Zn$_{4}$TeSe$_{3}$ (R3m) by HSEsol → mean atomic volume 23.7 Å^3/atom
Cr$_{3}$AlC$_{2}$ (P6$_{3}$/mmc) by r2SCAN meta-GGA → largest local moment 1.80 μB, saturation magnetization 0.42 T, Fermi-level spin polarization magnitude 8 %, E(lowest non-FM order) − E(FM) -30 meV per magnetic atom
AlHf$_{3}$N$_{2}$ (P6$_{3}$/mmc) by the RPA on the bulk modulus (on r2SCAN's orbitals) → RPA bulk modulus 194 GPa
chalcopyrite MgGeAs$_{2}$ by r2SCAN+rVV10 → formation energy -0.34 eV per atom
Ba$_{2}$CaI$_{6}$ (P2$_{1}$/c) by r2SCAN meta-GGA → modulus of elasticity in shear 7 GPa, E-modulus 19 GPa
TiGeO$_{4}$ (I4$_{1}$md) by r2SCAN meta-GGA → theoretical density 5.14 g cm⁻³, energy above the convex hull of competing phases 49 meV atom⁻¹
AgSnF6 (P-1) by r2SCAN meta-GGA → formation energy -2.17 eV per atom
BaZrTe$_{3}$ (Pnma) by diffusion Monte Carlo on cohesion (with LDA's fixed nodes, against r2SCAN+rVV10) → cohesive energy correction ΔE$_{coh}$ from diffusion quantum Monte Carlo -0.06 eV per atom